Computed values

AlH2Cl* → AlH2* + Cl* on Ru(0001)
functional: RPBE//rev-vdW-DF2
remark: this method puts whole depositions too far uphill
reaction energy at infinite separation of the adsorbed species: 0.63 eV

methylated amorphous SiO2 (a model of SiOCH), with 2.8 Si-CH3 and 1.4 OH per nm², reaction O-H* + Ru(tmm)(CO)3 → O-Ru(CO)3(tmm·H)* (Ru(tmm)(CO)3 = tricarbonyl(trimethylenemethane)ruthenium) at a full inhibitor layer of butyl(dimethylamino)dimethylsilane (bound by SiMe2(nBu)(NMe2) + H* → SiC6H15* + C2H7N; 0.7 per nm²), 1.45 nm² cell
functional: optB88-vdW//r²SCAN+rVV10
remark: not checked against measurements; one patch of a glass that a learned potential made; the slab may have a lower form
reaction energy to the adsorbed products, relative to the separated reactants: -0.15 eV